Calculated properties

the reaction Ru(acac)2(CO)2* → Ru(CH3C(O)CHC(CH2)O)(acac)(CO)2* + H* on Ru(10-15) precovered with 5.9 O per nm², 1.69 nm² cell, acac: acetylacetonate by harmonic transition-state theory on RPBE//rev-vdW-DF2 (remark: the layer rearranges into a higher form than its reference, and a lower one may exist; the search may have missed a lower arrangement of the layer; may be too fast, as any rise to the separated fragments isn't counted) => log₁₀ of the reaction probability per gas-surface collision at 300 °C, without blocking by the layer -34.1